r2SCAN50 gives LiAuH2 (space group R-3m) a mean atomic volume of 10.9 Å^3/atom.

optB88-vdW gives Al3NiLa (space group I4mm, No. 107) a mean atomic volume of 19.4 Å^3/atom.

HSE gives SnIn2Hf (space group I-4m2, No. 119) a mean atomic volume of 22.4 Å^3/atom.

r²SCAN gives PbCs2Cl2At2 (space group I4/mmm, No. 139) (at 3 GPa) a mean atomic volume of 39.6 Å^3/atom.